Simulation summary

| Compound | Space group | Theory | mh* (harmonic average over directions) [m_e] |
|---|---|---|---|
| BeZnSiGeAs4 | P1 | GLLB-SC | 0.199 |
| orthorhombic Al3 P3 S3 Tl2 | No. 25 | N12 | 1.017 |